1. Ge10Hf18O (Fmm2), spin-paired calculation: DFT-r2SCAN V/N 18.7 Å^3/atom
2. Ca4Li4S5Si2 (P-3m1), (0001) facet: DFT-r2SCAN surface energy 0.39 J/m2
3. BaCuRh (Imma): r2SCAN+rVV10 B0 86 GPa
4. CoRh2Zn (P4/mmm): DFT-r2SCAN formation energy -0.23 eV per atom
5. In3N2Y7 (Cmmm): DFT-r2SCAN B0 77 GPa
6. AgGaHg2S4 (I-42m): DFT-HSE06 calculated minimum direct energy gap 1.19 eV
7. CaO9V4 (P4/n): DFT-HSE06 maximum local magnetic moment 0.69 μB, saturation magnetisation μ_0M_s 0.00 T, energy advantage of parallel spin alignment over the best alternative arrangement -8 meV per magnetic atom
8. FN3SrTh2 (R-3m): r2SCAN+rVV10 B0 130 GPa
9. Fe2Ni11O14 (P-1), (12-2) facet: r2SCAN+U surface energy 1.10 J/m2
10. AsCoO3Sr2V (P4/nmm): DFT-r2SCAN V/N 14.7 Å^3/atom
11. bismuth metasilicate (Cmc2_1): the study of doping limits (r2SCAN, against HSE06's band edges) p-type doping limit relative to the valence band maximum 1.24 eV
12. silver tetraiodobismuthate (P2/c): r2SCAN+D4 V/N 38.6 Å^3/atom